First-principles data

## Fr2LiAcBr6 [Fm-3m]
r2SCAN+rVV10 results
electron effective mass m*: 0.32 m0

## CaRh2PdGa4 [No. 166]
r²SCAN results
average volume per atom: 17.1 A^3/atom

## Hf6AuIn [No. 200]
r²SCAN results
G: 68.2 GPa
Young's modulus E: 172 GPa
Poisson ratio (ν): 0.26
D_calc: 13.8 g/cc
bulk modulus: 121 GPa
universal anisotropy: 0.41

## Y2Zr4Ga3N3 [No. 15]
r²SCAN results
Y-4d N(E_F) per eV per Y atom: 0.46
Zr-4d N(E_F) per eV per Zr atom: 0.53
Ga-4s N(E_F) per eV per Ga atom: 0.052
Ga-4p N(E_F) per eV per Ga atom: 0.21
N-2p N(E_F) per eV per N atom: 0.073

## BaLa3Au4 [No. 6]
r²SCAN results
bare plasma frequency ω_pl: 2.72 eV
r.m.s. Fermi speed: 2.91 ×10⁵ m/s
interconnect figure of merit ρλ: 21.3 ×10⁻¹⁶ Ω m²
minimum plasma frequency: 2.57 eV
largest intraband plasma frequency: 2.93 eV
resistivity–mean free path product along the best axis: 19.0 ×10⁻¹⁶ Ω m²

## Sc3CuN [Cmcm]
r²SCAN results
G: 52.2 GPa
Young's modulus E: 135 GPa
Poisson ratio (ν): 0.29
D_calc: 4.32 g/cc
bulk modulus: 108 GPa
universal anisotropy: 0.26

## Ba3NiOs2O9 [P-3m1]
r2SCAN+U results
effective hole mass parallel to the ab plane: 2.2 m0
m*_h,∥c: 44 m0

## RaWF6 [No. 12]
r2SCAN+U results
⟨V_Bader⟩(Ra): 26.8 Å^3
⟨V_Bader⟩(W): 11.6 Å^3
⟨V_Bader⟩(F): 14.8 Å^3

## Y2IrZnC [No. 123]
r²SCAN results
⟨V_Bader⟩(Y): 15.7 Å^3
⟨V_Bader⟩(Ir): 26.4 Å^3
⟨V_Bader⟩(Zn): 26.1 Å^3
⟨V_Bader⟩(C): 11.7 Å^3

## Sc3Co7Ga2 [No. 166]
r²SCAN results
Sc-3d N(E_F) per eV per Sc atom: 0.42
Co-3d N(E_F) per eV per Co atom: 0.85
Ga-4s N(E_F) per eV per Ga atom: 0.034
Ga-4p N(E_F) per eV per Ga atom: 0.20

## Ca10Sn6F [No. 121]
r²SCAN results
ε′(633 nm): 17
imaginary part of the relative permittivity at 633 nm: 20

## TlScGeBr6 [No. 149]
r2SCAN+rVV10 results
formation enthalpy: -1.25 eV per atom